Task: estimate the r2SCAN+rVV10 result for amorphous tin indium zinc oxide (Sn0.53In0.35Zn0.12O1.705) (remark: a learned potential made the glass).
Answer: ρ 6.67 g cm⁻³